First-principles data

With DFT-r2SCAN, we obtain for NaNO2 in Imm2 an electrons per atom (filled shells, N 2p) of 2.5, a band centre from the valence band top (filled shells, N 2p) of -5.84 eV, an electrons per atom (filled shells, O 2p) of 4.5 and a band centre from the valence band top (filled shells, O 2p) of -3.63 eV.
With r2SCAN+rVV10, we obtain for C2H2BrN3Zn in No. 14 an electrons per atom (filled shells, H 1s) of 0.7, a band centre from the valence band top (filled shells, H 1s) of -6.67 eV, an electrons per atom (filled shells, Br 4p) of 5.7 and a band centre from the valence band top (filled shells, Br 4p) of -0.51 eV.
With DFT-r2SCAN, we obtain for rubidium lanthanum molybdenum oxide (Rb5LaMo4O16) in No. 10 an electrons per atom (filled shells, Rb 4p) of 6.0, a band centre from the valence band top (filled shells, Rb 4p) of -8.21 eV, an electrons per atom (filled shells, La 5d) of 1.0, a band centre from the valence band top (filled shells, La 5d) of -2.58 eV, an electrons per atom (filled shells, La 4f) of 0.2 and a band centre from the valence band top (filled shells, La 4f) of -1.50 eV.
With DFT-r2SCAN, we obtain for silver scandium protactinium sulfide (AgScPaS4) in No. 74 an electrons per atom (filled shells, Ag 4d) of 9.8, a band centre from the valence band top (filled shells, Ag 4d) of -4.24 eV, an electrons per atom (filled shells, Sc 3d) of 1.6, an electrons per atom (filled shells, Pa 6d) of 2.3, an electrons per atom (filled shells, Pa 5f) of 1.8 and a band centre from the valence band top (filled shells, Pa 5f) of -1.27 eV.
Calculations on the La-Zn compound LaZn2 in No. 189 with DFT-r2SCAN yield an electrons per atom (filled shells, La 5d) of 2.9, a band centre from the Fermi level (filled shells, La 5d) of -1.69 eV, an electrons per atom (filled shells, La 4f) of 0.2, a band centre from the Fermi level (filled shells, La 4f) of -1.02 eV, an electrons per atom (filled shells, Zn 3d) of 9.9 and a band centre from the Fermi level (filled shells, Zn 3d) of -7.20 eV.
Calculations on strontium orthoarsenate (Sr3(AsO4)2) in No. 166 with DFT-r2SCAN yield an electrons per atom (filled shells, As 4s) of 0.5, a band centre from the valence band top (filled shells, As 4s) of -7.47 eV, an electrons per atom (filled shells, As 4p) of 1.2, a band centre from the valence band top (filled shells, As 4p) of -4.05 eV, an electrons per atom (filled shells, O 2p) of 5.1 and a band centre from the valence band top (filled shells, O 2p) of -1.74 eV.
Calculations on copper magnesium scandium telluride (CuMgScTe3) in No. 11 with r2SCAN+rVV10 yield an electrons per atom (filled shells, Cu 3d) of 9.8, a band centre from the valence band top (filled shells, Cu 3d) of -2.70 eV, an electrons per atom (filled shells, Sc 3d) of 1.7, a band centre from the valence band top (filled shells, Sc 3d) of -2.64 eV, an electrons per atom (filled shells, Te 5s) of 1.8 and a band centre from the valence band top (filled shells, Te 5s) of -11.42 eV.
Calculations on CsNH2 in P1 with DFT-r2SCAN yield an electrons per atom (filled shells, Cs 5p) of 5.9, a band centre from the valence band top (filled shells, Cs 5p) of -8.23 eV, an electrons per atom (filled shells, N 2p) of 4.5, a band centre from the valence band top (filled shells, N 2p) of -2.36 eV, an electrons per atom (filled shells, H 1s) of 0.5 and a band centre from the valence band top (filled shells, H 1s) of -5.60 eV.
Calculations on garnet-type Cd3Sc2Ge3O12 with DFT-r2SCAN yield an electrons per atom (filled shells, Cd 4d) of 10, a band centre from the valence band top (filled shells, Cd 4d) of -6.02 eV, an electrons per atom (filled shells, Sc 3d) of 1.2, a band centre from the valence band top (filled shells, Sc 3d) of -2.68 eV, an electrons per atom (filled shells, Ge 4s) of 0.5 and a band centre from the valence band top (filled shells, Ge 4s) of -6.55 eV.
Calculations on Ba10CuZn4W5O30 in P-1 with r2SCAN+U yield an electrons per atom (filled shells, W 5d) of 3.0, a band centre from the valence band top (filled shells, W 5d) of -4.04 eV, an electrons per atom (filled shells, O 2p) of 5.1 and a band centre from the valence band top (filled shells, O 2p) of -2.14 eV.
With DFT-r2SCAN, we obtain for Chevrel-phase Mo3S4 an electrons per atom (filled shells, Mo 4d) of 5.1, a band centre from the Fermi level (filled shells, Mo 4d) of -2.99 eV, an electrons per atom (filled shells, S 3p) of 4.4 and a band centre from the Fermi level (filled shells, S 3p) of -3.94 eV.
With DFT-r2SCAN, we obtain for the Ce-Au-Cd compound CeAu2Cd in No. 225 an electrons per atom (filled shells, Ce 5d) of 2.6, a band centre from the Fermi level (filled shells, Ce 5d) of -2.81 eV, an electrons per atom (filled shells, Ce 4f) of 1.2, a band centre from the Fermi level (filled shells, Ce 4f) of -0.41 eV, an electrons per atom (filled shells, Au 5d) of 9.6 and a band centre from the Fermi level (filled shells, Au 5d) of -4.66 eV.